At the PW91 level, a (111)-oriented film of Cu3Au (ca. 11 Å thick, outermost copper exchanged for silver) shows an electron work function of 4.81 eV.

At the rev-vdW-DF2 level, the (001) surface plane of MnP-type rhodium monogermanide (9.7 Å thin film) shows an electron work function of 4.72 eV.

At the RPBE level, the (001) surface plane of modified-fluorite ruthenia (4.8 Å thin film) shows an electron work function of 4.86 eV. Measurements on RuO2 (tetragonal, P42/mnm) find a work function of 5.2 eV.

According to DFT-PBEsol, the (100) surface plane of orthorhombic TiWO4 (Pmma) (5.9 Å thin film) has an electron work function of 3.99 eV.

At the DFT-PBEsol level, a (001) film of TaC (about 13 Å thick, with Zr for the outermost Ta) shows an electron work function of 3.30 eV.

At the DFT (LDA) level, an isolated sheet of monoclinic CrVP2Se8 (C2) (N = 2 layers) shows an electron work function of 5.11 eV.

At the DFT-PBEsol level, the (100) surface plane of orthorhombic TiHfN (Cmmm) (10.4 Å thin film) shows an electron work function of 3.66 eV.

According to PBE+D3(BJ), an isolated sheet of monoclinic CuBr2 (copper dibromide) (C2/m) (number of layers: 1) has an electron work function of 5.96 eV.

At the DFT-r2SCAN level, the (100) surface plane of tetragonal GaMnNi2 (I4/mmm) (7.5 Å thin film) shows an electron work function of 4.46 eV.

At the DFT-PBE level, the (110) surface plane of orthorhombic ReMoS2Te2 (Imm2) (5.0 Å thin film) shows an electron work function of 4.73 eV.

According to DFT-PBE, the (11-20) surface plane of rhombohedral PdRuSi4 (R-3m) (8.0 Å thin film) (remark: doubtful: the cells may differ in a second way, such as a distortion that only some of them made, so their differences needn't come from the stated change) has an electron work function of 4.76 eV.

At the DFT-PBEsol level, the (100) surface of W3Ge2Si4 (Fmm2) (6.9 Å film) shows an electron work function of 4.43 eV.

At the DFT-r2SCAN level, the (001) surface plane of B20 nickel monosilicide (4.5 Å thin film) shows an electron work function of 4.81 eV. In the lab, NiSi (Pnma) shows a work function of 4.82 eV.

At the DFT-r2SCAN level, the (100) surface plane of orthorhombic MoWTaSi6 (Fmm2) (6.8 Å thin film) shows an electron work function of 4.18 eV.

At the rev-vdW-DF2 level, an isolated sheet of rhombohedral SnPbGeTe4 (R3m) (number of layers: 1) (remark: doubtful) shows an electron work function of 5.43 eV.

According to rVV10+U, a (001)-oriented film of CoO (cobaltous oxide) (~12 Å thick) (remark: not the ground state) has an electron work function of 4.84 eV.